single yttrium adatom on bare TiN(111) ending in Ti by rev-vdW-DF2 (remark: the program warned about an electronic state) => distance to the nearest Ti atom (at the easiest hop's saddle) 2.80 Å, height above the clean surface's outermost atom (at the easiest hop's saddle) 2.41 Å, Bader charge (at the easiest hop's saddle) 0.54 e, magnitude of its Hirshfeld spin moment (at the easiest hop's saddle) 0.07 μB
a single Ga adatom on Ti(0001) by GGA-PBEsol (remark: the program warned about an electronic state) => distance to the nearest Ti atom (at its lowest site) 2.60 Å, height above the clean surface's outermost atom (at its lowest site) 1.91 Å, magnitude of its Hirshfeld spin moment (at its lowest site) 0.01 μB